Calculated properties

| Crystal | Theory | Remark | Result |
|---|---|---|---|
| I4mm Pb2ZrTiO6(100) [perovskite (110)] on I-42m Cu2CdSiTe4(110) | r²SCAN+rVV10 | - | work of separation 0.946 J/m²; shortest distance across 1.63 Å; interface dipole -0.588 eV |
| WTe2(001)/V3B4(112) interface | r²SCAN+rVV10 | - | work of separation 0.769 J/m²; shortest distance across 2.67 Å; contact potential -0.208 eV |
| ZnAl2S4(110)/B(11-20) interface | r²SCAN+rVV10 | - | work of separation 2.24 J/m²; shortest distance across 1.87 Å; interface dipole 0.107 eV |
| CdF2(111) (fluorite structure) covered by Ir(111) | r²SCAN+rVV10 | this method failed a lab check: a work of adhesion's change between two substrates | work of separation 0.880 J/m²; work of adhesion (at most twice the metal's surface energy) 0.883 J/m²; contact angle 134 degrees |
| MgNb2O6(100)/CaNb2O4(010) interface | r²SCAN+rVV10 | - | work of separation 2.83 J/m²; shortest distance across 2.02 Å; interface dipole -0.524 eV |
| NbFeSb(110)/SrN6(011) interface | r²SCAN+rVV10 | - | work of separation 1.24 J/m²; shortest distance across 1.87 Å; interface dipole -0.104 eV |
| P63/mmc Cd(0001) on Pnma SrCaGe(100) | r²SCAN+rVV10 | this method failed a lab check: work of separation | work of separation 1.03 J/m² |
| Sr3GeO(010)/ScTaO4(010) interface | r²SCAN+rVV10 | - | work of separation 1.30 J/m²; shortest distance across 1.96 Å; interface dipole -0.873 eV |
| RbHoSe2(10-14)/hexagonal MoTe2(0001) interface, coincidence cell 2 | r²SCAN+rVV10 | - | work of separation 0.314 J/m²; shortest distance across 3.71 Å; interface dipole -0.344 eV |
| CaMg2Sb2(0001)/SrTiO3(100) interface | r²SCAN+rVV10 | - | work of separation 1.37 J/m²; shortest distance across 2.04 Å; interface dipole -0.0740 eV |
| CoSi2(111)/Li2CeN2(0001) interface | r²SCAN+rVV10 | this method failed a lab check: work of separation | work of separation 2.01 J/m² |
| LuRh2(100)/Ca3Ti2O7(100) interface | r²SCAN+rVV10 | this method failed a lab check: work of separation | work of separation 1.70 J/m² |